Simulation summary

r2SCAN predicts that a neutral Al vacancy (next to 8 Al, 1 Mo and 3 Nb) in TaNbMoAl9 (space group Cm) (36-atom cell) has a density of states within about 0.4 eV of the Fermi level of 0.215 states/eV per atom, a net spin moment of the cell of 0.000 μB and a largest spin moment on one atom of 0.000 μB. PBEsol predicts that a substitutional cobalt impurity at the iridium site in CrIr3 (space group Pm-3m, No. 221) (1/24 substitution) has a density of states within about 0.4 eV of the Fermi level of 0.786 states/eV per atom, a spin polarisation near the Fermi level of 36.58 %, a net spin moment of the cell of 9.399 μB and a largest spin moment on one atom of 1.659 μB. HSE06 gives a substitutional gallium impurity at the zinc site in LaZnC (space group C2/m, No. 12) (1/8 substitution) a density of states within about 0.4 eV of the Fermi level of 0.523 states/eV per atom. HISS predicts that a neutral zinc vacancy defect (next to 1 Co, 1 Mg and 12 Zn) in MgCoZn11 (space group P-1, No. 2) (supercell of 26 atoms) (remark: doubtful: a label or description may not fit the structure that was computed) has a density of states within about 0.4 eV of the Fermi level of 0.227 states/eV per atom. LDA predicts that a substitutional germanium impurity at the iron site in cubic perovskite SrFeO3 (space group Pm-3m, No. 221) (Ge doping level: 25%) has a density of states within about 0.4 eV of the Fermi level of 0.278 states/eV per atom, a spin polarisation near the Fermi level of -28.65 %, a net spin moment of the cell of 10.68 μB and a largest spin moment on one atom of 2.867 μB. PBEsol predicts that Ge5Si2C (space group Cmm2, No. 35) (remark: doubtful) has a density of states within about 0.4 eV of the Fermi level of 0.116 states/eV per atom. HSE12s gives F substituting for C in rock-salt HfC (space group Fm-3m) (6.25% F) a density of states within about 0.4 eV of the Fermi level of 0.152 states/eV per atom. r2SCAN predicts that a neutral molybdenum vacancy defect (next to 2 Ti) in TiMo5Ir2 (space group P-4m2, No. 115) (supercell of 32 atoms) has a density of states within about 0.4 eV of the Fermi level of 0.946 states/eV per atom.